Q: What does GLLB-SC give for tetragonal O6Pb2SnZr in #87 (P = 8 GPa)?
A: The computed band gap is 4.18 eV.